{"formula": "In4Ga2Sb5P", "sg": "C2", "xc": "LDA", "remark": "doubtful: it includes the strain energy of another functional's geometry", "energy relative to the composition-weighted average of In2GaSb3 and In2GaP3 in their C2/m forms [meV per atom]": 4.606}
{"formula": "Ga2In4P5Sb", "sg": "No. 12", "xc": "LDA", "remark": "doubtful: it includes the strain energy of another functional's geometry", "energy relative to the composition-weighted average of In2GaSb3 and In2GaP3 in their C2/m forms [meV per atom]": 9.892}